| formula | symmetry | system | functional | remark | result |
|---|---|---|---|---|---|
| FeSi | Pm-3m | - | PET-OMAD-S (machine-learned potential) | - | atomic volume 10.2 Å^3/atom |
| Al2NiRhFe2Ti2 | P-4m2 | - | HSE | - | calculated energy band gap 0.00 eV |
| PtSbS | P213 | pressurized to 2 GPa | DFT-LDA | - | DOS within ~0.4 eV of EF 0.418 states/eV per atom |
| Pt2Ru3Sc6 | Immm | - | r²SCAN | - | mass density 8.101 g cm⁻³; average nearest-neighbor distance 2.767 Å; unit-cell parameter a 4.578 Å; b 6.311 Å; unit cell dimension c 13.66 Å; average distance from the Pt site to its 14 nearest neighbors 2.967 Å |
| CaSrSe4 | C2/m | - | MACE-MPA-0 (machine-learned potential) | without LO-TO splitting | maximum zone-center phonon frequency (no LO-TO splitting) 188 cm-1 |
| WCuS4 | P2/c | pressurized to 6 GPa | WC | - | atomic volume 15.8 Å^3/atom |
| Bi3CuAuCo | P-3m1 | -1.6% biaxial strain parallel to (11-20) | BLYP | - | DOS within ~0.4 eV of EF 0.699 states/eV per atom |
| Mo2Rh3 | I4/mmm | - | PET-OMat-S (machine-learned potential) | - | C11 188.3 GPa; C12 367.6 GPa; C13 163.0 GPa; C33 366.2 GPa; C44 71.32 GPa |